Cl-covered Si(001)-2×1, reaction PH3(g) + Cl* → PH2* + HCl(g) (exchange with a surface group; the two bonds swap partners) at a surface Si atom, 2.36 nm² slab cell by ωB97M-V//r²SCAN+rVV10 with a CCSD(T) cluster correction (remark: not checked against measurements) => ΔE_ads before reaction (negative if bound) -0.15 eV, overall reaction energy, from separated reactants to separated products 0.40 eV, reaction energy ΔE, separated reactants → adsorbed products (before desorption) 0.69 eV